DFT results

formula & symmetry & case & functional & result \\
\hline
Ti₅Al₂C₃ & R3̄m & (112̄0) plane strained biaxially by -2% & DFT-PBEsol & density of states within about 0.2 eV of the Fermi level 0.328 states/eV per atom; energy relative to the unstrained cell 12.05 meV/atom; mean in-plane stress, positive in tension -7.723 GPa \\
PuRh3 & Pm-3m & - & DFT-r2SCAN & density of states within about 0.2 eV of the Fermi level 2.514 states/eV per atom; mean Fermi velocity 1.633 10⁵ m/s \\